DFT results

SrAl2O4 (P6322, No. 182) was studied in GGA-PBEsol (remark: doubtful), where its hole mass (harmonic mean over directions) equals 2.009 m_e. CsMg4P2As (P4/mmm, No. 123) was studied in r²SCAN, where its hole mass (harmonic mean over directions) equals 1.206 m_e. ordered Ga0.625Sc0.375N (P3m1, No. 156) was studied in GGA-PBEsol, where its hole mass (harmonic mean over directions) equals 0.651 m_e. Within SG4, NaLi2P (R3m) (remark: doubtful) is found to have a hole mass (harmonic mean over directions) of 0.344 m_e. KNaMgSiS4 (I222, No. 23) was studied in r²SCAN, where its hole mass (harmonic mean over directions) equals 1.240 m_e and its highest zone-centre vibration of the computed cell equals 517.4 cm⁻¹. CdBe5S5Se (P3m1, No. 156) was studied in GGA-PBEsol, where its hole mass (harmonic mean over directions) equals 0.652 m_e, its shear modulus (Hill average) equals 47.79 GPa, its Young's modulus (Hill average) equals 120.5 GPa, its elastic constant C11 equals 147.1 GPa and its elastic constant C12 equals 50.48 GPa. ordered HgPbS0.5Se0.5Te (Cmm2, No. 35) was studied in TASK, where its hole mass (harmonic mean over directions) equals 0.635 m_e. Ca3AsF3 (P21/m, No. 11) was studied in r2SCAN+D3(BJ)-ATM (remark: doubtful), where its hole mass (harmonic mean over directions) equals 0.847 m_e. Rb3LaCl6 (R-3, No. 148) was studied in GGA-PBEsol (remark: doubtful), where its hole mass (harmonic mean over directions) equals 4.479 m_e. Within optB88-vdW, ordered Cs1.5K0.5AuAs (Pm, No. 6) is found to have a hole mass (harmonic mean over directions) of 1.580 m_e. ordered Sr0.75Ca1.25NF (Cm, No. 8) was studied in GGA-PBEsol (remark: doubtful), where its hole mass (harmonic mean over directions) equals 2.174 m_e. Within r²SCAN, BaSr3Bi2In2S10 (Cm) is found to have a hole mass (harmonic mean over directions) of 0.747 m_e, a highest zone-centre vibration of the computed cell of 356.1 cm⁻¹ and an energy of mixing from Ba2BiInS5 and Sr2BiInS5 in the Cmc21 structure of 1.163 meV/atom. Li2GaScO4 (I-4, No. 82) was studied in HSEsol (remark: doubtful), where its hole mass (harmonic mean over directions) equals 6.527 m_e. Within GGA-PBEsol, MnPtBr6 (R-3, No. 148) is found to have a hole mass (harmonic mean over directions) of 1.004 m_e, a shear modulus (Hill average) of 18.15 GPa, a Young's modulus (Hill average) of 45.60 GPa, an elastic constant C11 of 47.50 GPa, an elastic constant C12 of 11.90 GPa and an elastic constant C13 of 27.61 GPa. Na4CuI5 (Immm) was studied in GGA-PBEsol (remark: doubtful), where its hole mass (harmonic mean over directions) equals 1.420 m_e. AgCuCdSiTe4 (I-4) was studied in LDA (remark: doubtful: the gap is so narrow that the bands may be inverted), where its hole mass (harmonic mean over directions) equals 0.100 m_e. Within rVV10, Sc6S2Se2Te5 (C2/m, No. 12) is found to have a hole mass (harmonic mean over directions) of 0.298 m_e, a shear modulus (Hill average) of 18.22 GPa, a Young's modulus (Hill average) of 45.80 GPa and a Poisson's ratio (Hill average) of 0.257. LiHfNO (Pmmn, No. 59) was studied in OFR2 (remark: doubtful), where its hole mass (harmonic mean over directions) equals 0.428 m_e. Within r²SCAN, ordered Sr0.5Ca0.5I0.75Br1.25 (Cm, No. 8) is found to have a hole mass (harmonic mean over directions) of 1.012 m_e. ordered Ba0.5Ca0.5WS4 (I-4, No. 82) was studied in GGA-PBEsol, where its hole mass (harmonic mean over directions) equals 1.422 m_e and its highest zone-centre vibration of the computed cell equals 473.9 cm⁻¹. SrCuYSe3 (P21/m, No. 11) was studied in GGA-PBEsol (remark: doubtful), where its hole mass (harmonic mean over directions) equals 0.720 m_e. Within r²SCAN, Cu2SiS2Te (Imm2, No. 44) is found to have a hole mass (harmonic mean over directions) of 0.369 m_e. KCaP (P4/nmm, No. 129) was studied in rMGGAC, where its hole mass (harmonic mean over directions) equals 0.773 m_e. CaGeTe2 (P4/mmm, No. 123) was studied in vdW-DF3-opt2, where its hole mass (harmonic mean over directions) equals 0.128 m_e. Rb2LiBi (Cmcm, No. 63) was studied in GGA-PBEsol (remark: doubtful), where its hole mass (harmonic mean over directions) equals 1.799 m_e. MgZn2Cd3Se3Te3 (Cm, No. 8) was studied in r²SCAN, where its hole mass (harmonic mean over directions) equals 0.263 m_e, its highest zone-centre vibration of the computed cell equals 243.2 cm⁻¹ and its energy of mixing from MgCdSeTe and ZnCdSeTe in the R3m structure equals 0.217 meV/atom. Within HSE06, AlIn5SbAs5 (P1, No. 1) is found to have a hole mass (harmonic mean over directions) of 0.114 m_e, a highest zone-centre vibration of the computed cell of 317.4 cm⁻¹ and an energy of mixing from In6SbAs5 and Al6SbAs5 in the Cm structure of 6.560 meV/atom. CdIn2SiAs4 (I-42m) was studied in r²SCAN, where its hole mass (harmonic mean over directions) equals 0.122 m_e. Within r²SCAN, Zn3Te2O (Cmc21) is found to have a hole mass (harmonic mean over directions) of 0.556 m_e, a highest zone-centre vibration of the computed cell of 439.4 cm⁻¹ and an energy of mixing from ZnO and ZnTe in the P63mc structure of 123.3 meV/atom. Within PBEsol+D3(BJ), Cs4Au2BiSb (Amm2) is found to have a hole mass (harmonic mean over directions) of 0.968 m_e. RbAg2YCl6 (R-3) was studied in HSE06 (remark: doubtful), where its hole mass (harmonic mean over directions) equals 2.981 m_e. Ca2CN2Cl2 (C2/m) was studied in WC, where its hole mass (harmonic mean over directions) equals 1.610 m_e.